Computed values

| Formula | Symmetry | System | Method | Median free path (heat carriers) [nm] | Median speed (heat carriers) [km/s] | Median lifetime (heat carriers) [ps] |
|---|---|---|---|---|---|---|
| SrZr3O4F6 | Fm-3m | at 600 K | DFT-r2SCAN | 5.9 | 2.8 | 2.5 |